{"formula": "ordered CdSe₀.₂₅S₀.₇₅", "sg": "Pmn2₁, #31", "xc": "the study of doping limits (r²SCAN+rVV10, against HSE06's band edges)", "n-type doping limit below the conduction band minimum [eV]": -0.82, "p-type dopability limit above the valence band edge [eV]": -0.06, "lower of the two doping limits, each measured into the gap from its band edge [eV]": -0.82}
{"formula": "KSbTe₂", "sg": "R3̄m, #166", "xc": "r²SCAN+rVV10", "D_calc [g/cc]": 4.93, "energy relative to competing phases [meV atom⁻¹]": -12, "cohesion energy [eV/atom]": 2.79}
{"formula": "WMgGdNaO₆", "sg": "P2₁, #4", "xc": "r²SCAN", "shear modulus G [GPa]": 76, "modulus of elasticity in tension [GPa]": 193}
{"formula": "TeSe", "sg": "P3121", "xc": "the study of doping limits (r²SCAN+rVV10, against HSE06's band edges)", "p-type dopability limit above the valence band edge [eV]": -0.43}
{"formula": "SnBeAg₂Te₄", "sg": "I4̄2m, #121", "xc": "r²SCANh", "magnetization M [μ_B/atom]": 0.00}
{"formula": "Sc₂Lu", "sg": "Cmcm, #63", "xc": "r²SCAN+rVV10", "weighted surface energy of the Wulff shape [J m⁻²]": 1.40, "flatness of the crystal's equilibrium form": 1.012, "elongation of the Wulff shape": 1.01, "Wulff crystal sphericity": 0.96, "formation energy at a particle size of 5 nm [eV/atom]": 0.296}
{"formula": "GaZn₂PN₄", "sg": "I4̄, #82", "xc": "HSE06", "theoretical minimum vertical gap between the valence and conduction bands [eV]": 4.46}
{"formula": "La₂BaF₈", "sg": "C2/m, #12", "xc": "r²SCAN+rVV10", "formation energy from the elements [eV/atom]": -4.43}
{"formula": "SrAu2S2", "sg": "I41/amd", "xc": "r²SCAN", "magnetization M [μ_B/atom]": 0.00}
{"formula": "SrZrO3", "sg": "Pnma", "case": "(010) surface", "xc": "G0W0@r²SCAN, with the vacuum from r²SCAN", "remark": "from the mean of two faces 1.6 eV apart; about 1.6 eV more on a face of like energy", "ionisation potential of the most stable crystal face from one-shot GW [eV]": 6.32, "depth of the G0W0 conduction band minimum below the vacuum level at the most stable surface [eV]": 0.42}
{"formula": "GdBaO₂", "sg": "R3̄m, #166", "case": "Clᵢ", "xc": "r²SCAN", "remark": "with one O atom pushed out of its site, with the framework broken", "single-atom chlorine binding energy in the host [eV]": 0.73}
{"formula": "Dy2InTe", "sg": "Cmcm", "xc": "r²SCAN+rVV10", "shear modulus G [GPa]": 38, "modulus of elasticity in tension [GPa]": 96}